Calculated properties

r2SCAN+rVV10 run on Ti2Te3 [R-3], (2-1-16) surface, ending in 3 Te over Ti finished: electron work function = 4.56 eV
DFT (r2SCAN) run on (01-12)-oriented 3R-CuInO2 surface, outermost layer O, subsurface CuIn finished: scalar surface stress ½ Tr f (positive if tensile) = 1.2 N/m